First-principles data

clean W(100) surface, one impact of a neutral 25 eV He atom, 0 K slab, normal-incidence trajectory whose line lies 0.90 Å from one W at the top and 1.31 Å from another W 1.5 Å under the top
functional: r2SCAN+rVV10 on r2SCAN geometries
remark: not checked against measurements; one trajectory, not a mean
lasting energy change (of the relaxed slab holding the He and whatever left it, at rest, over the untouched slab and the free projectile): 6.20 eV

α-cristobalite SiO2(101) with 4.9 single silanols per nm², band of the rock of CH3 bonded to N (mixed with the antisymmetric deformation of CH3 bonded to N; the highest in wavenumber of 3 such; 3 modes per cell) at the reacting site after the step Zn-O-H* + Hf(NMe2)4 → Zn-O-Hf(NMe2)3* + HNMe2 (earlier: ZnMe2 binds at O-H and loses Me as CH4, then H2O replaces the grafted group's Me with OH, releasing CH4), 1.6 nm² cell
functional: r2SCAN+rVV10
remark: the product may have lower forms
share of the named motion in the band: 68 %

the sublimation 1/2 Mg2(thd)2(dmamp)2(s) → MgC17H33NO3(g), molecular crystal, space group P-1, 1 formula unit per primitive cell
functional: rev-vdW-DF2
remark: this method missed its lab check on differences between like compounds; this functional's sublimation energies depend on the pseudopotentials
sublimation enthalpy at 298 K: 202.0 kJ/mol

protolytic elimination of H$_{2}$ from SiH$_{2}$Cl$_{2}$ + CH$_{3}$C(O)OH to form SiHCl$_{2}$OC(CH$_{3}$)(O) in the gas phase
functional: transition-state theory with Eckart tunneling on PBE0-D3(BJ)//ωB97X-D3(BJ)
remark: the same calculation in ωB97M-V missed its lab check on rates
log10 of the rate constant in cm³ molecule⁻¹ s⁻¹ (100 °C, high-pressure limit): -23.7
log10 of the rate constant in cm³ molecule⁻¹ s⁻¹ (200 °C, high-pressure limit): -22.0
log10 of the rate constant in cm³ molecule⁻¹ s⁻¹ (300 °C, high-pressure limit): -20.8
log10 of the rate constant in cm³ molecule⁻¹ s⁻¹ (400 °C, high-pressure limit): -19.9

H diffusion along the coincidence interface of Mo(110) with two sheets of graphene, matched at 16:22 surface cells, rotated by 6.2°, graphene strained by -0.1% and -2.6%
functional: RPBE+D4
remark: the same calculation in r2SCAN missed its lab check; an idealized interface; its electronic state is unsure; its dispersion energy is unsure
activation energy including any defect formation (along [-111]): 0.27 eV
activation energy including any defect formation (along [1-12]): 0.27 eV
activation energy in the easiest direction minus the bulk's: 0.12 eV
activation energy in the easiest direction minus the bulk's, plus the segregation energy: -0.67 eV

wurtzite gallium nitride (space group P6$_{3}$mc), F–Ca defect pair (F$_{\mathrm{i}}$–Ca$_{\mathrm{Ga}}$), charge -1, C1 symmetry, local vibrational mode: the 3rd highest of 9, mostly of atoms other than the defect's F
functional: HSE06 at r2SCAN's lattice
remark: may lie within the host's longitudinal optical band
harmonic wavenumber: 745 cm-1

reaction (CH3)2NNH2* → N(CH3)2* + NH2* on Ir(111) precovered with 3.1 acac per nm², 1.61 nm² cell, acac: acetylacetonate
functional: harmonic transition-state theory on RPBE//rev-vdW-DF2
remark: the layer has a lower arrangement that the search missed; the layer rearranges into a higher form than its reference, and a lower one may exist; the search may have missed a lower arrangement of the layer; any barrier to entering the layer is left out; may be too fast, as any rise to the separated fragments isn't counted
log10 of the reaction probability per collision from the gas (300 °C, if the layer doesn't block it): -27.1

($\bar{1}$11)-oriented monoclinic HfO$_{2}$ after surface hydroxylation (2.3 × 10¹⁴ terminal and 2.3 × 10¹⁴ bridging OH groups/cm²), C atom (bonded to 3 H and C; 1.9 Å above the adsorbate-free surface's top heavy atom; one of 7 alike) of intact adsorbed Hf(NEt2)4, adsorbate coverage of 0.57 per nm²
functional: r2SCAN ΔSCF on r2SCAN+rVV10 geometries
remark: its lab check passed, but had no case like this; at best metastable, as a reacted form is lower
core-level C 1s binding energy (from the vacuum level of the adsorbate-free surface, calibrated to one measured line): 289.22 eV

amorphous In-Ga-Zn oxide (In:Ga:Zn = 1:1:4), O atom (bonded to 1 Ga and 3 Zn; 3.88 Å from the defect) at interstitial H (charge -1; as a hydroxyl; nearest metals Zn at 2.4 Å, Ga at 2.6 Å, Zn at 2.6 Å, Ga at 2.7 Å and Zn at 2.8 Å)
functional: r2SCAN
remark: such values missed their lab check; a learned potential made the glass; the structure isn't a minimum in HSE06; it may ionize in a larger cell; metals trap two of the electrons, and in HSE06 such forms are almost never as stable as charge +1; includes a lasting rearrangement of the glass
quadrupole coupling C_Q of ¹⁷O: -2.23 MHz
field-gradient asymmetry η: 0.52

amorphous ternary oxide containing indium and zinc in a mole ratio of 5 to 1, In atom (bonded to 6 O; 3.23 Å from the defect) at an O vacancy holding two H (charge +2; as one H on metal and a hydroxyl; the missing O was bonded to 3 In; nearest metals In at 2.0 Å, In at 2.1 Å, In at 2.3 Å, Zn at 3.4 Å and In at 3.6 Å)
functional: r2SCAN
remark: not checked against measurements; a learned potential made the glass; without the cell's charged background, about 0.2 eV higher per unit of positive charge; with the core hole its sign may differ
initial-state In 1s binding-energy shift (relative to its element's mean in the defect-free film): 0.25 eV
initial-state In 1s binding-energy shift (relative to the same atom without the defect): 0.28 eV

diamond cubic Si (space group Fd-3m), C on Si's site next to Te on Si's site, charge +1, spin 1/2, about C3v symmetry, nucleus: Si with 4 Si at 2.34 to 2.41 Å, 3.76 Å from the atom with the most spin, mean of 6 alike
functional: r2SCAN on HSE06 geometries
remark: sensitive to the k-mesh; the isotropic part lacks core polarization
isotropic ²⁹Si hyperfine coupling a: -8.94 MHz
axial ²⁹Si hyperfine coupling b (A∥ = a + 2b): -1.16 MHz

zinc-blende AlAs (space group F-43m), C on As's site next to interstitial H, charge -2, C2v symmetry, local vibrational mode: the 3rd highest of 14, a bend or wag of H across its bonds to Al and Al
functional: r2SCAN
harmonic wavenumber: 802 cm-1
harmonic wavenumber (64-site cell, one k-point): 818 cm-1
harmonic wavenumber (D in place of the defect's H): 565 cm-1
harmonic wavenumber (¹³C in place of ¹²C at the defect's C): 801 cm-1

VN (space group P-6m2), Sn migration by the vacancy mechanism, on V's site, paired with a vacancy of V
functional: optB86b-vdW on r2SCAN geometries
remark: not checked against measurements; a structure wasn't relaxed in its final electronic state; activation energies built on it missed their lab check
migration barrier (within the (001) plane): 2.73 eV
upper bound on the migration barrier (in all three dimensions): 2.96 eV
top of the highest hop in which the guest moves (above the lowest guest-vacancy pair): 1.50 eV

hydroxyl-terminated monoclinic ZrO$_{2}$(001) with 7.5 bridging OH/nm², loaded with 7.5 HF/nm², 1.07 nm² surface cell
functional: r2SCAN+rVV10
remark: a rebuilt layer, which a real surface needn't reach; from a provisional projection
mean F-Zr ICOHP (added F bonded to 1 Zr): -4.59 eV
mean F-Zr bond order ICOBI (added F bonded to 1 Zr): 0.52

initially bare tetragonal SrTiO3(001), SrO-ended, after adsorbing 9.9 HF per nm², 1.21 nm² cell
functional: r2SCAN+rVV10
remark: a rebuilt layer, which a real surface needn't reach
mean Bader charge before the modification (lifted surface O bonded to 2 H of the added atoms): -1.39 e
mean Bader charge after the modification (lifted surface O bonded to 2 H of the added atoms): -1.27 e
mean length of the intact back bonds to Sr before the modification (lifted surface O bonded to 2 H of the added atoms): 2.755 Å
mean length of the intact back bonds to Sr after the modification (lifted surface O bonded to 2 H of the added atoms): 2.688 Å

bare Cu(100), Mo atom (bonded to 6 C) of intact adsorbed Mo(CO)6, coverage 0.99 per nm²
functional: r2SCAN ΔSCF on r2SCAN+rVV10 geometries
remark: its lab check passed, but had no case like this; its calibration, in a metal, may not carry over; at best metastable, as a reacted form is lower; less sure for a transition metal in a compound
core-level Mo 3d5/2 binding energy (from the Fermi level, calibrated to one measured line): 228.46 eV